With DFT (r2SCAN), we obtain for brittle cleavage parallel to the (100) crystallographic plane of V [Im-3m, cubic] (cleaved between atomic layers spaced 1.49 Å apart) a density of broken bonds of 67.5 per nm² and a longitudinal elastic stiffness along the plane's normal of 275 GPa.
With DFT (r2SCAN), we obtain for brittle cleavage parallel to the (111) crystallographic plane of titanium silicide (TiSi2) [Fddd, orthorhombic] (C54 cell with b < a < c, bulk interplanar distance d = 0.93 Å at the cut, Si top layer on both cleavage surfaces) a density of broken bonds of 48.8 per nm² and a longitudinal elastic stiffness along the plane's normal of 308 GPa.
Calculations on brittle cleavage parallel to the (100) crystallographic plane of Ti-Al compound TiAl3 [I4/mmm, tetragonal] (D0₂₂-type, symmetric mixed Ti/Al termination, interplanar spacing at the cut 1.91 Å) with DFT (r2SCAN) yield a density of broken bonds of 48.9 per nm² and a longitudinal elastic stiffness along the plane's normal of 211 GPa.
With DFT (r2SCAN), we obtain for brittle cleavage parallel to the (011) crystallographic plane of Cu-Sn compound Cu3Sn [Pmmn, orthorhombic] (D0ₐ-type (b < c < a), symmetric Cu termination, cut across a 0.61 Å interplanar gap) a density of broken bonds of 56.9 per nm² and a longitudinal elastic stiffness along the plane's normal of 204 GPa.